Simulation summary

| crystal | space group | case | theory | standard deviation σ_BEEF of the binding energy of adsorbed OH [eV] | BEEF-vdW error estimate for E_ads(Cl) [eV] | BEEF-vdW ensemble spread of the difference between the Cl* and OH* binding energies [eV] |
|---|---|---|---|---|---|---|
| Nd-Au-Zn compound Nd2Au5Zn5 | Pmmm | (013) surface | the study of adsorption in BEEF-vdW (on RPBE's structures) | 0.45 | 0.28 | 0.19 |
| Sc2Cu5Ga3 | Cmc21 | (001) surface | the study of adsorption in BEEF-vdW (on RPBE's structures) | 0.31 | 0.16 | 0.27 |